Simulation summary

amorphous InGaZnO4 (cooled at 3 K/ps), In atom (bonded to 4 O; to 5 O without the defect; 2.27 Å from the defect) at an O vacancy (charge +2; the missing O was bonded to 2 In, 1 Ga and 1 Zn; nearest metals In at 2.3 Å, Zn at 2.4 Å, In at 2.4 Å, Ga at 2.7 Å and Zn at 3.2 Å)
functional: HSE06 on r2SCAN geometries
remark: such values missed their lab check, which had only other elements; a learned potential made the glass
C_Q(¹¹⁵In): 397 MHz

amorphous InGaZnO_x (In/Ga/Zn molar ratio 5/1/3), In atom (bonded to 4 O; to 5 O without the defect; 2.56 Å from the defect) at an O vacancy holding two H (charge 0; as two H on metals; the missing O was bonded to 3 In and 1 Zn; nearest metals In at 1.9 Å, In at 2.5 Å, In at 2.5 Å, Zn at 2.6 Å and In at 3.6 Å)
functional: r²SCAN
remark: such values missed their lab check, which had only other elements; a learned potential made the glass
C_Q(¹¹⁵In): -295 MHz
η_Q: 0.52